Simulation summary

NiPt3Cu12 (No. 229) by LDA (remark: doubtful: it includes the strain energy of another functional's geometry) → formation energy referenced to the Pm-3m phases of PtCu3 and NiCu3 8.806 meV/atom
Y3NbRu4 (P4/mmm), (110) surface, 6.9 Å film by HISS (remark: doubtful: it includes the strain energy of another functional's geometry) → surface energy 2.06 J m⁻²
TlAsTe2 (No. 160) by optB88-vdW (remark: doubtful: it includes the strain energy of another functional's geometry) → formation energy per atom -0.10 eV atom⁻¹
Cd6HgTe7 (No. 1), neutral Cd vacancy defect (site 1 of 6), 28-atom supercell, elemental reference states by r2SCAN+D4 → defect formation enthalpy ΔHf 2.76 eV
YPd2Si2, (100) film, thickness ≈ 8 Å by optB86b-vdW → calculated energy band gap 0.00 eV
Sc3Rh (Pnma), (110) surface, 7.8 Å film by SG4 → DOS within ~0.2 eV of EF 1.460 states/eV per atom
LaPd2Al3 (P6/mmm), neutral Pd-on-Al antisite, 36-atom cell by BEEF-vdW → DOS within ~0.4 eV of EF 0.522 states/eV per atom
Zr3NiIrPdAl3 (No. 174) by r2SCAN → DOS within ~0.4 eV of EF 0.426 states/eV per atom, formation energy referenced to the P-62m phases of Zr3Ir2PdAl3 and Zr3Ni2PdAl3 -6.911 meV/atom
cinnabar-type mercury(II) selenide (No. 154), B-for-Hg substitution, with 8.33% boron by r2SCAN+D3(BJ) → cell parameter along the c axis 9.738 Å, mean distance between the dopant and its 2 nearest neighbours 2.076 Å, ΔV/V (per-atom volumes) -4.356 %
PtPdTeSe3 (Pc), (010) surface, 12.0 Å film by HSE06 → DOS within ~0.2 eV of EF 0.169 states/eV per atom
HgSn3SbAs (P21/m) by r2SCAN+SOC → DOS within ~0.4 eV of EF 0.439 states/eV per atom
IrAg2CuAl4 (No. 156) by PET-OMat-S (machine-learned potential) → G_VRH 29.33 GPa, aggregate Young's modulus Y (VRH) 81.09 GPa, c11 173.1 GPa, c12 113.3 GPa, c13 70.92 GPa, c33 181.9 GPa